gas-phase reaction Mo(CO)5 + C6H5OH → MoH(OC6H5)(CO)5, second reactant: a molecular model of a phenolic hydroxyl; surface modeled: an oxidised carbon mask, or a resist; ωB97M-V//ωB97X-D3(BJ) (remark: not checked against measurements; the path may end in a higher isomer of the product); reaction enthalpy at 298 K: -14.0 kJ/mol; Gibbs energy of reaction at 100 °C and 1 bar: 49.2 kJ/mol; Gibbs energy of reaction at 200 °C and 1 bar: 67.2 kJ/mol; Gibbs energy of reaction at 300 °C and 1 bar: 85.1 kJ/mol; Gibbs energy of reaction at 400 °C and 1 bar: 102.9 kJ/mol
metathesis reaction W(CH3)6 + AlCl3 → W(CH3)5Cl + Al(CH3)Cl2 in the gas phase; ωB97M-V//ωB97X-D3(BJ) (remark: not checked against measurements); reaction enthalpy at 298 K: -15.8 kJ/mol; Gibbs energy of reaction at 100 °C and 1 bar: -23.0 kJ/mol; Gibbs energy of reaction at 200 °C and 1 bar: -24.4 kJ/mol; Gibbs energy of reaction at 300 °C and 1 bar: -25.7 kJ/mol; Gibbs energy of reaction at 400 °C and 1 bar: -26.9 kJ/mol
homogeneous gas reaction IrH(PF3)4 + CH3 → Ir(PF3)4 + CH4 (abstraction route); PBE0-D3(BJ)//ωB97X-D3(BJ) (remark: the same calculation in ωB97M-V missed its lab check on transition metals' reaction enthalpies; strong spin-orbit coupling is left out); reaction enthalpy at 298 K: -91.4 kJ/mol
the gas-phase oxidative addition Rh(hfac)(CO)2 + H2 → RhH2(hfac)(CO)2, hfac: hexafluoroacetylacetonate; PBE0-D3(BJ)//ωB97X-D3(BJ) (remark: the same calculation in ωB97M-V missed its lab check on transition metals' reaction enthalpies); reaction enthalpy at 298 K: 34.8 kJ/mol
gas-phase silylation Sc(Me-amd)Cp2 + Si2H6 → Sc(SiH3)Cp2 + SiH3N(C(CH3)(NCH3))(CH3), Me-amd: N,N'-dimethylacetamidinate; PW6B95-D3(BJ)//ωB97X-D3(BJ) (remark: not checked against measurements); reaction enthalpy at 298 K: 128.3 kJ/mol
gas-phase oxidative addition CoCp(CO) + GeH4 → CoH(GeH3)Cp(CO); r2SCAN-D4//ωB97X-D3(BJ) (remark: the same calculation in ωB97M-V missed its lab check on transition metals' reaction enthalpies); reaction enthalpy at 298 K: -119.6 kJ/mol
metathesis reaction TaF5 + GeH4 → TaHF4 + GeH3F in the gas phase; PBE0-D3(BJ)//ωB97X-D3(BJ) (remark: not checked against measurements); reaction enthalpy at 298 K: 118.2 kJ/mol
gas-phase ligand exchange Rh(hfac)(CO)2 + SiH(CH3)3 → RhH(CO)2 + Si(CH3)3(OC(CF3)(CHC(CF3)(O))), hfac: hexafluoroacetylacetonate; ωB97M-V//ωB97X-D3(BJ) (remark: not checked against measurements); reaction enthalpy at 298 K: 78.1 kJ/mol; Gibbs energy of reaction at 100 °C and 1 bar: 62.1 kJ/mol; Gibbs energy of reaction at 200 °C and 1 bar: 58.1 kJ/mol; Gibbs energy of reaction at 300 °C and 1 bar: 54.0 kJ/mol; Gibbs energy of reaction at 400 °C and 1 bar: 50.0 kJ/mol
gas-phase allyl/hydride exchange between CpMo(CO)2(C3H5) and GeH4, forming CpMo(CO)2H and GeH3CH2CHCH2; PW6B95-D3(BJ)//ωB97X-D3(BJ) (remark: not checked against measurements); reaction enthalpy at 298 K: 162.2 kJ/mol
metathesis reaction Ta(CH3)Cl4 + Al(CH3)3 → Ta(CH3)2Cl3 + Al(CH3)2Cl in the gas phase; PBE0-D3(BJ)//ωB97X-D3(BJ) (remark: not checked against measurements); reaction enthalpy at 298 K: -32.6 kJ/mol
oxidative addition reaction CuCl + GeH4 → CuH(GeH3)Cl in the gas phase; r2SCAN-D4//ωB97X-D3(BJ) (remark: the same calculation in ωB97M-V missed its lab check on transition metals' reaction enthalpies; a species has a lower, rearranged form; a species is a high-lying triplet, not what would really form); reaction enthalpy at 298 K: 109.2 kJ/mol
the gas-phase abstraction Al(C2H5)3 + O → Al(CH3CH)(C2H5)2 + OH; CCSD(T)//ωB97X-D3(BJ); reaction enthalpy at 298 K: -38.9 kJ/mol
protonolysis reaction Al(CH3)2Cl(g) + CH3SH(g) → Al(CH3S)(CH3)Cl(g) + CH4(g); CCSD(T)//ωB97X-D3(BJ); reaction enthalpy at 298 K: -106.5 kJ/mol
gas-phase reaction Cu(acac)2 + SiH2Cl2 → Cu(SiHCl2)(acac) + Hacac, Hacac: acetylacetone (enol), acac: acetylacetonate; PW6B95-D3(BJ)//ωB97X-D3(BJ) (remark: not checked against measurements); reaction enthalpy at 298 K: 109.5 kJ/mol
gas-phase protolysis TaH3Cp2 + HI → TaH3CpI + CpH; ωB97M-V//ωB97X-D3(BJ) (remark: this method missed its lab check on transition metals' reaction enthalpies); reaction enthalpy at 298 K: 82.1 kJ/mol; Gibbs energy of reaction at 100 °C and 1 bar: 62.0 kJ/mol; Gibbs energy of reaction at 200 °C and 1 bar: 56.9 kJ/mol; Gibbs energy of reaction at 300 °C and 1 bar: 52.0 kJ/mol; Gibbs energy of reaction at 400 °C and 1 bar: 47.2 kJ/mol
the gas-phase reaction Mo(N(CH3)2)4 + Si(NH2)4 → Mo(N(CH3)2)3(NH2) + Si(NH2)3(N(CH3)2), second reactant: a molecular model of an amino group; surface modeled: silicon nitride; PBE0-D3(BJ)//ωB97X-D3(BJ) (remark: not checked against measurements); reaction enthalpy at 298 K: 23.8 kJ/mol